{"compound": "KNaBiNbO6", "space_group": "No. 47", "method": "PBE", "calculated density [g/cm^3]": 5.533, "average nearest-neighbor distance [Å]": 2.183, "unit-cell parameter a [Å]": 4.109, "lattice constant b [Å]": 5.780, "length of lattice vector c [Å]": 5.813, "average Bi-site bond length (6 nearest neighbors) [Å]": 2.099}
{"compound": "Ga3NPAs", "space_group": "No. 156", "method": "PBE", "calculated density [g/cm^3]": 4.879, "average nearest-neighbor distance [Å]": 2.198, "unit-cell parameter a [Å]": 3.744, "length of lattice vector c [Å]": 9.226, "mean first-shell distance ⟨R⟩ for the Ga site [Å]": 2.273}